SnSi₂O₆ in C2, ε_biax = -0.8% in the (001) plane; vdW-DF-cx; m_e*: 0.59 m0
Cs₂PbO₃ in Cmcm, ε_biax = +1% in the (001) plane; PBEsol; m_e*: 0.44 m0
Ta₅NbRu₆ in C2/m, at 6 GPa; rSCAN; density of states within about 0.4 eV of the Fermi energy: 0.774 states/eV per atom
MoReSe₄, sheet; r2SCAN; E_vac − E_F: 4.50 eV
LiCr₄Co₃O₁₂ in Im3̄; PBE+U; max. atomic spin moment m_s: 2.770 μB
NiMn in P4/mmm; LAK; spin polarization ratio near the Fermi energy: -12.53 %
SrCaHf2O6 in P4/mmm, at 3 GPa; HSE06@PBE; computed min. direct gap: 5.625 eV
LiPbTiH₆ in I4̄m2; PBE; max. atomic spin moment m_s: 0.276 μB
Mg₂CdPb in Pmm2; MACE-MPA-0 (machine-learned potential); K_0: 36 GPa
MgRuO3 in R-3, on the lattice of MgFeO3; PBEsol; computed band gap E_g: 0.00 eV
Mn₃Co₃Pt₂ in P4mm, ε_biax = -2% in the (001) plane; PBEsol (remark: not the ground state); total magnetic moment per atom: 1.97 μB/atom
LiFeOF₂ in C2/c; PBE+U; a: 9.756 Å; lattice constant b: 8.878 Å; c lattice constant: 5.273 Å; β (conventional cell): 98.60 deg